Computed values

formula	method	remark	gate dielectric density [g cm⁻³]	electronic dielectric constant of the gate insulator
amorphous Zr0.8Ga0.2O1.63N0.18 on 4H-SiC	r2SCAN	a learned potential made the glass	5.24	4.67
a-Al<sub>0.5</sub>Ge<sub>0.5</sub>O<sub>1.5</sub>N<sub>0.17</sub>/gallium nitride insulator-semiconductor interface	r2SCAN	a learned potential made the glass	3.36	2.73
amorphous TiO2 on GaN	r2SCAN	a learned potential made the glass	3.38	4.89
a-B<sub>0.9</sub>Ba<sub>0.1</sub>O<sub>1.45</sub>/gallium nitride insulator-semiconductor interface	r2SCAN	a learned potential made the glass	2.15	2.12
amorphous Al0.8Hf0.2O1.6 on 4H-SiC	r2SCAN	a learned potential made the glass	4.43	2.96
a-Si<sub>0.9</sub>P<sub>0.1</sub>O<sub>2.05</sub>/gallium nitride insulator-semiconductor interface	r2SCAN	a learned potential made the glass	2.26	2.15
a-Ca<sub>0.8</sub>Hf<sub>0.2</sub>O<sub>1.2</sub>/gallium nitride insulator-semiconductor interface	r2SCAN	a learned potential made the glass	4.11	3.28
a-Ti<sub>0.8</sub>Hf<sub>0.2</sub>O<sub>2</sub>/4H-SiC insulator-semiconductor interface	r2SCAN	a learned potential made the glass	4.50	4.67
a-La<sub>0.8</sub>Ti<sub>0.2</sub>O<sub>1.6</sub>/gallium nitride insulator-semiconductor interface	r2SCAN	a learned potential made the glass	5.74	4.23
a-Sr<sub>0.7</sub>Si<sub>0.3</sub>O<sub>1.3</sub>/4H-SiC insulator-semiconductor interface	r2SCAN	a learned potential made the glass	3.90	2.83
a-Sc<sub>0.6</sub>B<sub>0.4</sub>O<sub>1.5</sub>/gallium nitride insulator-semiconductor interface	r2SCAN	a learned potential made the glass	2.78	3.12
a-Nd<sub>2</sub>O<sub>3</sub>/4H-SiC insulator-semiconductor interface	r2SCAN	a learned potential made the glass	6.47	4.08